First-principles data

Formula & Symmetry & Case & Functional & Remark & Result \\
\hline
InGaZnO₄ with an amorphous structure & - & O atom (bonded to 3 Ga; 3.04 Å from the defect) at an O vacancy (charge 0; the missing O was bonded to 1 In, 1 Ga and 1 Zn; nearest metals In at 1.6 Å, Ga at 1.7 Å, Zn at 2.2 Å, Zn at 3.0 Å and Ga at 3.6 Å) & HSE06 on r2SCAN geometries & such values missed their lab check; a learned potential made the glass & C_Q(¹⁷O) 6.43 MHz \\
gaseous SbH2(tBu) & - & name: (tert-butyl)dihydridoantimony & ωB97M-V//ωB97X-D3(BJ) & not checked against measurements & ionisation energy (vertical) 8.66 eV; adiabatic ionisation energy 8.18 eV \\
acetylacetone (enol) adsorbed on bare Si(100), with buckled dimers (p(2×2)) & - & coverage 0.85 per nm², reacted: split into C5H7O (on Si) and OH (on Si), 1 C-O bond opened & HSE06-D3//r2SCAN+rVV10 & the same calculation in r2SCAN+rVV10 missed its lab check; other products may be lower & adsorption energy of the reacted state relative to the gas-phase molecule (negative if exothermic) -3.46 eV \\
ZrO₂ (polar orthorhombic Pca2₁) doped with Yb on 12.5% of the cation sublattice and charge-balanced by vacancies on 3.12% of O sites & - & zero external stress, single Zr₂₈Yb₄O₆₂ SQS cell, concerted ferroelectric switching via tetragonal geometry & r2SCAN+rVV10 & 4f levels left out & average volume per cation in the transition-state structure 34.27 Å3; computed E_g (at the transition state) 4.14 eV \\
gas-phase dissociative electron attachment e⁻ + SiCl2(NHtBu) → SiCl2⁻ + NHtBu & - & - & PBE0-D3(BJ)//ωB97X-D3(BJ) & not checked against measurements & thermodynamic threshold (T = 0 K) 1.33 eV \\
first transition state in SiCN etching by aqueous HF with H₃O⁺, modeled as Si-N bond breaking in the Si(NH₂)₃-NHCH₃ cluster & - & 3 further explicit waters, etchant at 1 mol/L, its parts already together, associative path; at this point: Si-O forms & ωB97M-V/SMD//B3LYP-D4 & - & Wiberg bond index (WBI) for the Si-N bond to the departing group 0.58; partial charge on the central Si from IAO population analysis 1.77 e; partial charge on the leaving nitrogen from intrinsic atomic orbital analysis -0.65 e; Si-O Wiberg bond order (forming bond) 0.10 \\
gaseous FeI2(CO)3 & - & name: tricarbonyldiiodoiron & B2GP-PLYP-D3(BJ)//ωB97X-D3(BJ) & not checked against measurements; the double hybrid and the other functionals disagree; probably a little low, as the bonds to iodine come out too short & anion vertical detachment energy 4.45 eV \\
gas-phase dissociative electron attachment e⁻ + PhOMe → OPh + CH3⁻ & - & parent molecule: anisole & B2GP-PLYP-D3(BJ)//ωB97X-D3(BJ) & not checked against measurements; spin-contaminated & thermodynamic threshold (T = 0 K) 2.87 eV \\
Si₃₆N₂₂C₂₈H₅₄ model of a-SiCN:H at 39 at% H & - & reaction Si-N + CH3OH → Si-OCH3 + H-N of one molecule with one Si-N bond, at one 1.77 Å bond picked as typical, with the attacked Si bonded to 1 N and 3 C, and the leaving N to 3 Si at angles of 113° and 119° to the bond, in the product & r2SCAN+rVV10 & the glass is a bond-switching model & atoms-in-molecules (AIM) charge on the Si undergoing attack 2.87 e; net Bader charge on the departing N -2.09 e; atoms-in-molecules (AIM) net charge of the molecule's oxygen -1.40 e; q_Bader(transferred H) 0.54 e \\
N₂H₄* dissociation into NH₂NH* + H* on the Ru(0001) surface at an acac coverage of 1.9 nm⁻² & - & 1.59 nm² cell, acac: acetylacetonate & RPBE//rev-vdW-DF2 & the barrier may be far too high, as the path may not begin at the reactant's lowest pose; any barrier to entering the layer is left out & TS energy vs. gas-phase reactant 0.50 eV \\
slab model of the orthorhombic Pca21 ZrO₂ (111) surface (free-standing, 3 cation layers) & - & bulk polarization along c, pristine surfaces & r2SCAN+rVV10 & not checked against measurements & energy of the parent bulk crystal relative to the bulk monoclinic (P21/c) phase 34.8 meV per cation; vacuum level offset ΔE_vac (positive polar face minus negative polar face) -0.77 eV \\
an adatom of Sn on free-standing monolayer SnO & - & - & hybrid DFT (HSE06) & such values missed their lab check & (+/0) CTL above the VBM 1.73 eV; (+/0) CTL below the CBM 2.26 eV; position of the +1/0 defect transition level relative to E_vac -4.37 eV; (0/-) CTL above the VBM 2.94 eV; (0/-) CTL below the CBM 1.06 eV; position of the 0/-1 defect transition level relative to E_vac -3.16 eV \\
Si nitride Si-N scission by HF (SiH(OH)₂-NHSiH₃ cluster, aqueous phase) & - & plus 3 explicit H2O, etchant conc. 1 M, proceeding associatively & ωB97M-V/SMD//B3LYP-D4 & this method missed its lab check & reactant complex (RC) electronic energy relative to infinitely separated reactants -33.7 kJ mol⁻¹; ΔE‡_el (separated reactants → TS1, Si-F bond formation) -23.8 kJ mol⁻¹; electronic energy of the intermediate (IM, adduct) relative to the separated-reactant asymptote -84.9 kJ mol⁻¹; electronic energy of TS2 (Si-N bond cleavage) relative to the separated reactants -70.4 kJ mol⁻¹; electronic energy of the product complex relative to the isolated reactants -89.8 kJ mol⁻¹ \\
Br substitutional at the Se site of freestanding single-layer 1T-ZrSe₂ & - & - & hybrid DFT (HSE06) & such sites, shapes and spins missed their lab check & net magnetic moment from spin at q = +1 0.0 μB; d(Br–Zr) to the nearest neighbour at q = +1 2.87 Å; Bader charge of the Br atom in charge state +1 -0.68 e \\
amorphous 2:1:1 indium-gallium-zinc oxide & - & O atom (neighbours Zn at 1.96 Å (which has 4 O), In at 2.19 Å (5 O), In at 2.20 Å (6 O), In at 2.23 Å (6 O); 2.37 Å from the defect) at interstitial H (charge 0; as H on metal; nearest metals Zn at 1.7 Å, In at 2.5 Å, Ga at 2.6 Å, In at 2.7 Å and In at 2.7 Å) & DFT (r2SCAN) & a learned potential made the glass; this form is never the stable one in HSE06 & local s spin magnetization inside the PAW sphere 0.005 electrons; p spin population ρ_p inside the atom's PAW sphere 0.156 electrons \\
ZrTi₂H₄ & No. 227 & r2SCAN lattice parameters and atomic positions & DFT (r2SCAN) & its Fermi surface is small, so slight doping could change this greatly & ⟨v_F⟩ 3.03 ×10⁵ m/s \\
the gas-phase oxidative addition RhCl(CO) + HCl → RhHCl2(CO) & - & - & transition-state theory with Eckart tunneling on ωB97M-V//ωB97X-D3(BJ) & this method missed its lab check on rates; needs a change of spin, so may be far slower; may be far slower at low pressure; a path in another spin may be far faster & log10(k_∞/cm³ molecule⁻¹ s⁻¹) at 100 °C on the triplet surface -19.3; log10(k_∞/cm³ molecule⁻¹ s⁻¹) at 200 °C on the triplet surface -17.6; log10(k_∞/cm³ molecule⁻¹ s⁻¹) at 300 °C on the triplet surface -16.5; log10(k_∞/cm³ molecule⁻¹ s⁻¹) at 400 °C on the triplet surface -15.7 \\
P42/nmc-phase ZrO₂ with 3.12% Gd and 3.12% Sc cation substitution, compensated by vacancies on 1.56% of the O sites & - & zero external stress, random alloy modelled by one Zr₃₀GdScO₆₃ SQS & DFT (LDA) & not checked against measurements & short lattice constant of the pseudocubic cell 5.040 Å; intermediate pseudocubic lattice constant 5.040 Å; largest pseudocubic lattice parameter 5.101 Å \\
AlN & P63mc & prismatic stacking fault on (11-20), with a shift of 1/2[1-101], repeated every 30 Å & HSE06 on r2SCAN geometries & not checked against measurements; a shift away from the gap comes only from the repetition & computed bandgap narrowing 0.207 eV; valence band maximum relative to that of the perfect crystal -0.002 eV; CBM shift relative to the perfect crystal -0.209 eV \\
the aqueous cleavage of the Si-Cl bond of SiCl3-Cl by acid hydrolysis with H3O⁺ & - & 3 further explicit waters, etchant at 1 mol/L, an alternative to the lowest path found, associative path & LC-ωPBE-D3(BJ)/SMD//B3LYP-D4 & this method missed its lab check; probably too high, as the hydronium must stay beside the bond & Gibbs free energy barrier at 25 °C (largest rise from the reactants or any preceding minimum) 91.4 kJ mol⁻¹ \\
gas-phase reaction Cr(CO)5(py) → Cr(CO)5 + pyridine & - & py: pyridine & a collision-limit estimate on CCSD(T)//PBE0-D3(BJ) & not checked against measurements & log10 k_∞ (s⁻¹), upper bound, 200 °C 2.4; log10 k_∞ (s⁻¹), upper bound, 300 °C 5.4; log10 k_∞ (s⁻¹), upper bound, 400 °C 7.4 \\
HfZrO₄ & No. 7 & substitutional copper on the hafnium site, polar orthorhombic phase, Hf and Zr in alternate (001) planes, charge +1, spin 2, about C1 symmetry, nucleus: Cu with 6 O at 1.94 to 2.22 Å, part of the defect and with the most spin & DD-PBE0 on HSE06 geometries & this charge is never the stable one; a lower, rearranged state exists & spin density integrated over the atom's Voronoi cell 0.994 electrons \\
pristine Cu(111) against a methylated amorphous SiO₂ model of SiOCH bearing 2.8 Si-CH₃ and 1.4 OH groups per nm² & - & initial uptake of bis(ethylcyclopentadienyl)ruthenium after the inhibitor pyrrole (100 Pa; a full layer wherever it stays), P_prec = 10 Pa & transition-state theory on r2SCAN+rVV10 (no better than guessing on published processes) & this method missed its lab check on sticking probabilities; first steps on ideal surfaces, not a film's selectivity; one patch of a glass that a learned potential made; the limits are for a further step that takes 1 s or no time; the slab may have a lower form; this approach missed its lab check on selectivity; uptake on Cu(111) is rough; uptake on SiOCH may be too high & lower limit of the common logarithm of the Cu(111)-to-SiOCH uptake-rate ratio at 150 °C 3.6; upper estimate of log10 of the uptake rate on Cu(111) relative to SiOCH at 150 °C 7.5 \\
Co(CH3CH(CH3)NCHCHNC(CH3)CH3) adsorbed on Al/Co-terminated CoAl(110) & - & - & RPBE//rev-vdW-DF2 & the same calculation in rev-vdW-DF2 missed its lab check & E_form using solid Co and CH₄, NH₃ and H₂ gases as references 10.11 eV \\